Calculated properties

Calculations on a neutral vacant phosphorus site (site 1 of 6) in orthorhombic Al1 Ga4 In1 P6 (Pmm2) (24-atom host supercell, chemical potentials taken from the elemental phases) with DFT-HSE06 (remark: doubtful: it includes the strain energy of another functional's geometry) yield a defect formation energy of 3.5 eV.
With DFT-r2SCAN, we obtain for a neutral vacant oxygen site (site 4 of 7) in triclinic O7 Ta2 Th1 (P-1) (40-atom host supercell, chemical potentials taken from the elemental phases) a defect formation energy of 6.1 eV.
Calculations on a neutral Sr vacancy in NaSrBO3 (P21/c) (48-atom cell, from the pure elements) with MACE-MPA-0 (machine-learned potential) yield a defect formation energy of 6.7 eV.
Calculations on the neutral nitrogen self-interstitial in trigonal C1 Cr1 Mo1 N1 (P-3m1) (32-atom host supercell, chemical potentials taken from the elemental phases) with LAK (remark: doubtful: it includes the strain energy of another functional's geometry) yield a defect formation energy of 4.2 eV.
With SCAN+rVV10, we obtain for a neutral vacant selenium site in monoclinic Au1 Cs1 S1 Se2 (C2/c) (30-atom host supercell, chemical potentials taken from the elemental phases) (remark: doubtful: it includes the strain energy of another functional's geometry) a defect formation energy of 0.5 eV.
Calculations on a neutral vacant arsenic site (site 2 of 3) in monoclinic As3 La4 Se1 (P2/c) (32-atom host supercell, chemical potentials taken from the elemental phases) with DFT-HSE06 (remark: doubtful: it includes the strain energy of another functional's geometry) yield a defect formation energy of 4.2 eV.
Calculations on neutral manganese on the iron site (site 4 of 4) in tetragonal Co2 Fe9 Mn1 (P4/mmm) (24-atom host supercell, chemical potentials taken from the elemental phases) with BEEF-vdW (remark: doubtful: it includes the strain energy of another functional's geometry) yield a defect formation energy of 0.5 eV.
With DFT-r2SCAN, we obtain for neutral nickel on the germanium site (9-fold site) in orthorhombic Ge4 Hf2 Ni4 Ti1 (Immm) (33-atom host supercell, chemical potentials taken from the elemental phases) a defect formation energy of 1.9 eV.
With r2SCAN+D4, we obtain for a neutral vacant oxygen site (site 4 of 5) in rhombohedral Cd2 In2 O5 (R3m) (36-atom host supercell, chemical potentials taken from the elemental phases) a defect formation energy of 2.9 eV.
Calculations on the neutral tin self-interstitial in hexagonal Hf5 Sn3 (P63/mcm) (32-atom simulation cell, Hf-rich chemical potentials) with PET-OMat-S (machine-learned potential) yield a defect formation energy of 0.9 eV.
Calculations on neutral hafnium on the tin site in hexagonal As1 Hf4 N2 Sn1 (P-6m2) (32-atom host supercell, chemical potentials taken from the elemental phases) with PET-OMat-S (machine-learned potential) yield a defect formation energy of 0.9 eV.
With DFT-PBEsol, we obtain for the neutral tellurium self-interstitial in hexagonal Te12 Th7 (P-6) (38-atom simulation cell, Te-rich chemical potentials) a defect formation energy of 1.6 eV.
Calculations on a neutral Li interstitial in Pt5S3Se6Te (P3m1) (45-atom cell, from the pure elements) with DFT-r2SCAN (remark: doubtful: it includes the strain energy of another functional's geometry) yield a defect formation energy of -1.3 eV.
With DFT (LDA), we obtain for a neutral P-on-Mn antisite in BaMnRhP2 (I-4m2) (25-atom cell, from the pure elements) (remark: doubtful: it includes the strain energy of another functional's geometry) a defect formation energy of 1.9 eV.
Calculations on a neutral vacant carbon site (2-fold site) in tetragonal CaC4O4 (calcium squarate) (I41/amd) (36-atom host supercell, chemical potentials taken from the elemental phases) with vdW-DF (remark: doubtful: it includes the strain energy of another functional's geometry) yield a defect formation energy of 0.9 eV.
Calculations on a neutral vacant zinc site in rhombohedral Ca2 Rh3 Zn1 (R-3m) (24-atom host supercell, chemical potentials taken from the elemental phases) with DFT-PBEsol yield a defect formation energy of 2.4 eV.
Calculations on a neutral vacant phosphorus site (site 3 of 4) in monoclinic Al1 Ga2 N1 P2 (Cm) (36-atom host supercell, chemical potentials taken from the elemental phases) with DFT-HSE06 (remark: doubtful: it includes the strain energy of another functional's geometry) yield a defect formation energy of 1.4 eV.
Calculations on a neutral Cu vacancy in Hf4RhCu (P4/mmm) (24-atom cell, from the pure elements) with MACE-MPA-0 (machine-learned potential) yield a defect formation energy of 1.4 eV.
With DFT-PBEsol, we obtain for neutral nickel on the ruthenium site in rhombohedral Ni1 Ru3 Sc2 (R-3m) (24-atom host supercell, chemical potentials taken from the elemental phases) a defect formation energy of -0.2 eV.
With DFT-r2SCAN, we obtain for a neutral vacant selenium site (site 2 of 4) in orthorhombic Mo3 Se8 V1 (Pmm2) (24-atom host supercell, chemical potentials taken from the elemental phases) (remark: doubtful: it includes the strain energy of another functional's geometry) a defect formation energy of 2.6 eV.
With DFT-HSE06, we obtain for a neutral S vacancy in Lu2O2S (P-3m1) (30-atom cell, from the pure elements) a defect formation energy of 4.8 eV.
With DFT-r2SCAN, we obtain for a neutral vacant copper site (site 3 of 3) in tetragonal Ba2 Cu4 Ge1 Sb3 (P-4m2) (30-atom host supercell, chemical potentials taken from the elemental phases) a defect formation energy of 0.5 eV.
With DFT-r2SCAN, we obtain for a neutral vacant nitrogen site (next to 1 In, 3 Sc and 2 Y) in orthorhombic In3 N8 Sc3 Y2 (Cmm2) (32-atom host supercell, chemical potentials taken from the elemental phases) a defect formation energy of 3.8 eV.
With DFT-r2SCAN, we obtain for neutral cobalt on the germanium site in hexagonal Co3 Ge1 Y2 (P63/mmc) (36-atom host supercell, chemical potentials taken from the elemental phases) (remark: doubtful: the cells may be in different spin or electronic states, so their differences needn't come from the stated change) a defect formation energy of -0.8 eV.
With BEEF-vdW, we obtain for a neutral N interstitial in Co3Cu2 (Cm) (30-atom cell, Cu-rich) (remark: doubtful: it includes the strain energy of another functional's geometry) a defect formation energy of 0.9 eV.
Calculations on a neutral In-on-Te antisite (site 2 of 4) in In4GaTe4Se (Imm2) (30-atom cell, from the pure elements) with r2SCAN+SOC (remark: doubtful: it includes the strain energy of another functional's geometry) yield a defect formation energy of 0.4 eV.
With BEEF-vdW, we obtain for a neutral vacant gallium site in monoclinic Ba3 Ga2 Zn4 (C2/m) (27-atom host supercell, chemical potentials taken from the elemental phases) (remark: doubtful: it includes the strain energy of another functional's geometry) a defect formation energy of 1.0 eV.
Calculations on a neutral vacant fluorine site (site 4 of 6) in triclinic As1 F6 H1 K2 (P1) (30-atom host supercell, chemical potentials taken from the elemental phases) with DFT-PBEsol yield a defect formation energy of 5.3 eV.
Calculations on a neutral vacant nitrogen site (next to 2 Ca, 3 Hf and 1 Sc) in orthorhombic Ca1 Hf2 N4 Sc1 (Imma) (32-atom host supercell, chemical potentials taken from the elemental phases) with DFT-r2SCAN (remark: doubtful) yield a defect formation energy of 4.5 eV.
With DFT-PBEsol, we obtain for the neutral lanthanum self-interstitial in trigonal Ir1 La6 Te2 (P31m) (27-atom host supercell, chemical potentials taken from the elemental phases) a defect formation energy of 2.7 eV.
With PET-OMat-S (machine-learned potential), we obtain for the neutral chlorine self-interstitial in rhombohedral Cl6 Mn1 Na2 Pb1 (R3) (30-atom host supercell, chemical potentials taken from the elemental phases) a defect formation energy of -0.1 eV.
With vdW-DF-cx, we obtain for neutral hafnium on the ruthenium site in cubic C1 Hf1 Ru3 (Pm-3m) (40-atom host supercell, chemical potentials taken from the elemental phases) (remark: doubtful: it includes the strain energy of another functional's geometry) a defect formation energy of 1.1 eV.